* Zr2GeSiO8 [Pm]: DFT (PBEsol) max. Γ phonon freq. (computed cell) 855.3 cm-1
* Ge1 Si11 [No. 115], neutral Ge vacancy (V_{Ge}), 48-atom cell, Si-rich growth conditions: DFT (PBEsol) (remark: doubtful: it includes the strain energy of another functional's geometry) E_f 3.75 eV
* C1 N7 Zr8 [No. 225]: DFT (PBE) density 7.109 g/cm^3, nearest-neighbor distance averaged over all atoms 2.298 angstrom, unit-cell parameter a 9.224 angstrom, average distance between N and its 6 nearest neighbours 2.309 angstrom, average distance between C and its 6 nearest neighbours 2.285 angstrom
* Ga3Al2P4As [Imm2]: DFT (PBE) static k value 12.4
* CuHf2Sb3 [P-4m2], neutral Sb vacancy (8-fold site), 24-atom cell: DFT (PBE) mean outward relaxation of the nearest neighbours around the defect -0.018 angstrom, largest atomic shift in the host crystal 0.090 angstrom
* monoclinic HfO2(001) surface [No. 14], thickness t = 10.3 Å: DFT (LDA) (remark: doubtful: it includes the strain energy of another functional's geometry) specific surface energy 1.97 J/m²
* Pb3 Se4 Sn1 [No. 221]: DFT (LDA) (remark: doubtful: it includes the strain energy of another functional's geometry) alloy formation enthalpy from the Fm-3m parent compounds PbSe and SnSe 2.687 meV per atom
* Al2 As3 Ga1, (100)-oriented slab, ~10 Å slab cut parallel to {110} of the cubic parent structure, with P occupying the outermost As sites: HSE06@PBE conduction band minimum below the vacuum level 4.17 eV
* Au5 Cu1 Sn6(10-10) surface [No. 164], thickness t = 7.6 Å: DFT (PBE) specific surface energy 0.58 J/m²
* Co2Pd2Ag5Sn3 [P3m1]: MACE-MPA-0 (machine-learned potential) (remark: doubtful: the cell and its end members may not have kept one structure) alloy formation enthalpy from the P3m1 parent compounds Co4Ag5Sn3 and Pd4Ag5Sn3 6.112 meV per atom
* Al2 As3 In1 [No. 156]: PET-OMAD-S (machine-learned potential) V/N 24.6 Å³/atom
* Sb2 Te3 [No. 166], ultrathin sheet, layer count 2: PBE+D3 conduction band minimum below the vacuum level 4.33 eV
* Pt1 S4 Sn1 [No. 10]: HSE06@PBE calculated energy gap 1.32 eV
* Mo1 Nb2 Si6(001) surface [No. 21], thickness t = 13.1 Å: DFT (PBEsol) specific surface energy 2.38 J/m²
* Mo1 S6 Ta1 W1 [No. 156], N-on-S substitution (N_{S}) (site 4 of 6), 1 out of 24: r2SCAN+D3(BJ)-ATM electronic density of states near the Fermi level (within about 0.4 eV) 0.258 states/eV per atom
* antifluorite Na2Se(110) surface [No. 225], thickness t = 14.5 Å: DFT (PBEsol) (remark: doubtful: it includes the strain energy of another functional's geometry) specific surface energy 0.37 J/m²
* As1 Ga2 N1 [No. 115], neutral Ga on the As site (Ga_{As}), vs. pure elements, 32 atoms/cell: SevenNet-0 (machine-learned potential) E_f 0.81 eV
* RhCo [P-6m2], (11-20) surface, 5.2 Å film: DFT (LDA) electronic density of states near the Fermi level (within about 0.2 eV) 1.687 states/eV per atom, degree of spin polarisation around EF -26.51 %, max. atomic spin moment ms 1.962 μ_B
* O8 Sn1 Ti3 [No. 156]: SCAN (remark: doubtful: it includes the strain energy of another functional's geometry) heat of formation -2.77 eV per atom
* ordered CuGa0.5Al0.5O2 [No. 164], Pb-on-Ga substitution (Pb_{Ga}), 1 out of 4: DFT (PBEsol) ΔE_sub 5.08 eV
* Hf2ZrC2N [C2/m]: PET-OMat-S (machine-learned potential) G_Hill 171.3 GPa, Young's modulus (Voigt–Reuss–Hill average) 414.4 GPa, max. Γ phonon freq. (computed cell) 660.6 cm-1, alloy formation enthalpy from the C2/m parent compounds Hf2ZrN3 and Hf2ZrC3 -63.90 meV per atom, VRH Poisson's ratio 0.209, longitudinal sound velocity vl (polycrystalline) 6.559 km/s
* Li1 P1 Se2 [No. 9], As-on-Se substitution (As_{Se}) (2-fold site), biaxially strained by +2.4% in the ordered crystal's own (100) plane, 1 out of 16: DFT (LDA) (remark: doubtful: the moment doesn't fit the electron count, so bands are partly filled on this k-mesh) net μ_spin per cell 0.557 μ_B, max. atomic spin moment ms 0.155 μ_B
* Ca2 Mg1 Pb2 Sr1 [No. 31], Ga-on-Pb substitution (Ga_{Pb}) (7-fold site), dopant: Ga, 25%: HSEsol calculated highest occupied to lowest unoccupied eigenvalue gap 0.000 eV
* Ga1 O4 P1(100) surface [No. 82], thickness t = 4.9 Å: DFT (PBEsol) nearest-neighbor distance averaged over all atoms 1.582 angstrom, separation of the film's two opposite outermost atomic planes 4.326 angstrom, minimum atomic pair distance r_min 1.464 angstrom